| formula | symmetry | system | theory | remark | computed band gap E<sub>g</sub> [eV] |
|---|---|---|---|---|---|
| Cd<sub>2</sub>MgSe<sub>3</sub> | I-4m2, tetragonal | - | HSE06@PBE | - | 2.02 |
| In2Al3NP4 | R3m | - | BLYP | - | 0.00 |
| Cs2AgAsI6 | Fm-3m | at 2 GPa | LDA | doubtful: the gap is so narrow that the bands may be crossed or inverted | 0.12 |
| Ba2YCu5S6 | C2/m | - | GGA-PBEsol | - | 0.86 |